First-principles data

| Formula | Functional | Remark | Result |
|---|---|---|---|
| *CH2CH → *C2H2 + *H over Mo(111) | rev-vdW-DF2 | this method missed its lab check | intrinsic activation energy of the surface step, from the adsorbed reactant 0.20 eV |
| CH3N(CH3)NH* → N(CH3)2* + NH* on the N-terminated ε-TaN(10-11) surface | r2SCAN+rVV10//rev-vdW-DF2 | the same calculation in rev-vdW-DF2 missed its lab check | intrinsic activation energy of the surface step, from the adsorbed reactant 0.37 eV |
| the reaction CH3NC(CH3)NCH2* → CH3NC(CH3)NCH* + H* on Ru/Si-terminated CsCl-type RuSi(110) | rev-vdW-DF2 | this method missed its lab check | intrinsic activation energy of the surface step, from the adsorbed reactant 0.76 eV; apparent activation energy relative to the gas-phase reactant -1.64 eV |
| CH3NH* → CH2NH* + H* on the Mo/N-terminated β-Mo2N(001) surface | rev-vdW-DF2 | this method missed its lab check | intrinsic activation energy of the surface step, from the adsorbed reactant 0.69 eV |
| surface reaction Ru(CH3C(CH)C(CH2)CH3)_ads → Ru_ads + CH3C(CH)C(CH2)CH3_ads on Ru(10-11) | optB88-vdW//rev-vdW-DF2 | the same calculation in rev-vdW-DF2 missed its lab check | intrinsic activation energy of the surface step, from the adsorbed reactant 0.40 eV |
| MoI3(ads) → MoI2(ads) + I(ads) on tetragonal MoSi2(110) (Mo/Si termination) | rev-vdW-DF2 | this method missed its lab check; the saddle has no imaginary mode on a rigid slab | intrinsic activation energy of the surface step, from the adsorbed reactant 0.56 eV |
| loss of one CH3CH(CH2)CH3 ligand from Ta(CH3CH(CH2)CH3)Br4* to form TaBr4* and CH3CH(CH2)CH3* on aluminum-terminated Al3Ta(110) | optB88-vdW//rev-vdW-DF2 | the same calculation in rev-vdW-DF2 missed its lab check; the barrier may be too low, as DFT didn't follow the whole path | intrinsic activation energy of the surface step, from the adsorbed reactant 0.11 eV |
| dissociation of adsorbed CH2OH into adsorbed CHOH and adsorbed H on the Si-terminated (021) surface of C49-TiSi2 (indexed with a < c < b) | r2SCAN+rVV10//rev-vdW-DF2 | the same calculation in rev-vdW-DF2 missed its lab check | intrinsic activation energy of the surface step, from the adsorbed reactant 1.11 eV |